Computed values

When Sc8PtIn3 in P63mc is calculated with r²SCAN, the mean Bader basin volume V_Bader of Sc is 13.7 Å3, the mean Bader basin volume V_Bader of Pt is 39.7 Å3 and the mean Bader basin volume V_Bader of In is 40.1 Å3. We ran r²SCAN on Sr2NiAsN in P4/mmm and found that its mean Bader basin volume V_Bader of Sr is 18.5 Å3, its mean Bader basin volume V_Bader of Ni is 17.8 Å3, its mean Bader basin volume V_Bader of As is 35.8 Å3 and its mean Bader basin volume V_Bader of N is 14.5 Å3. When Li3Si9B36C in R3m is calculated with r²SCAN, the mean Bader basin volume V_Bader of Li is 3.8 Å3, the mean Bader basin volume V_Bader of Si is 13.4 Å3, the mean Bader basin volume V_Bader of B is 9.3 Å3 and the mean Bader basin volume V_Bader of C is 14.5 Å3. When Na4La3BiS8 in R-3m is calculated with r2SCAN+rVV10, the mean Bader basin volume V_Bader of Na is 9.6 Å3, the mean Bader basin volume V_Bader of La is 20.9 Å3, the mean Bader basin volume V_Bader of Bi is 22.1 Å3 and the mean Bader basin volume V_Bader of S is 34.0 Å3. When MgMn4S8 in R-3m is calculated with r²SCAN, the mean Bader basin volume V_Bader of Mg is 5.2 Å3, the mean Bader basin volume V_Bader of Mn is 9.7 Å3 and the mean Bader basin volume V_Bader of S is 25.8 Å3. We ran r²SCAN on ScSnH in P-6m2 and found that its mean Bader basin volume V_Bader of Sc is 11.3 Å3, its mean Bader basin volume V_Bader of Sn is 30.2 Å3 and its mean Bader basin volume V_Bader of H is 7.3 Å3. When Ce2CoTiS5 in Cmc21 is calculated with r²SCAN, the mean Bader basin volume V_Bader of Ce is 19.4 Å3, the mean Bader basin volume V_Bader of Co is 11.9 Å3, the mean Bader basin volume V_Bader of Ti is 10.2 Å3 and the mean Bader basin volume V_Bader of S is 23.9 Å3. We ran r²SCAN on Y2ScZrN4 in P2/m and found that its mean Bader basin volume V_Bader of Y is 12.7 Å3, its mean Bader basin volume V_Bader of Sc is 9.2 Å3, its mean Bader basin volume V_Bader of Zr is 11.4 Å3 and its mean Bader basin volume V_Bader of N is 14.6 Å3. We ran r²SCAN on AgNiSe3 in C2/m and found that its mean Bader basin volume V_Bader of Ag is 19.9 Å3, its mean Bader basin volume V_Bader of Ni is 11.3 Å3 and its mean Bader basin volume V_Bader of Se is 23.4 Å3. We ran r²SCAN on CsHgF2 in P21/c and found that its mean Bader basin volume V_Bader of Cs is 36.4 Å3, its mean Bader basin volume V_Bader of Hg is 27.3 Å3 and its mean Bader basin volume V_Bader of F is 17.4 Å3. We ran r²SCAN on ZrV4Mn5 in P4/mmm and found that its mean Bader basin volume V_Bader of Zr is 17.0 Å3, its mean Bader basin volume V_Bader of V is 12.0 Å3 and its mean Bader basin volume V_Bader of Mn is 15.9 Å3. We ran r2SCAN+U on SrNiRuO6 in C2 and found that its mean Bader basin volume V_Bader of Sr is 17.5 Å3, its mean Bader basin volume V_Bader of Ni is 6.6 Å3, its mean Bader basin volume V_Bader of Ru is 9.4 Å3 and its mean Bader basin volume V_Bader of O is 13.8 Å3.